Simulation summary

- CsYbAlTe3 [Cmcm]: r2SCAN+rVV10 mean Bader basin volume (Cs) 39.8 Å³, mean Bader basin volume (Yb) 17.5 Å³, mean Bader basin volume (Al) 9.0 Å³, mean Bader basin volume (Te) 51.1 Å³
- Pa4OsRh3 [Pmm2]: r²SCAN mean interband ε2 from 800 to 2500 nm 36
- TiCuBi [Pmma]: r2SCAN+rVV10 interband ε2 (3 eV) 15, interband ε2 (5 eV) 8.1
- La2GeS5 [Pbam]: r²SCAN electrons per atom (filled shells, La 5d) 1.8, electrons per atom (filled shells, La 4f) 0.2, band centre from the Fermi level (filled shells, La 4f) -2.09 eV, electrons per atom (filled shells, Ge 4s) 1.3, band centre from the Fermi level (filled shells, Ge 4s) -9.15 eV, electrons per atom (filled shells, Ge 4p) 2.1
- Ce2O2BrCl [P4mm, no. 99]: r2SCAN+U energy above hull 5 meV/atom, density 5.85 g/cm³
- MnSeO4 [Cmcm]: r2SCAN+U electrons per atom (filled shells, Mn 3d) 5.1, band centre from the valence band top (filled shells, Mn 3d) -2.12 eV, electrons per atom (filled shells, Se 4p) 1.4, band centre from the valence band top (filled shells, Se 4p) -6.72 eV, electrons per atom (filled shells, O 2p) 4.9, band centre from the valence band top (filled shells, O 2p) -3.67 eV
- BiPdIrO6 [P42nm, no. 102], Mössbauer signal from 193Ir nuclei: r²SCAN isomer shift against Ir metal (Ir) -0.54 mm/s
- RbPbSb [P63mc, no. 186]: r2SCAN+rVV10 electron density of states mass 0.54 m_e, effective density of conduction states at 300 K 9.9e+18 per cm³, distance to the next conduction band 0.03 eV, hole mass 0.36 m_e, hole density of states mass 1.2 m_e, effective density of valence states at 300 K 3.2e+19 per cm³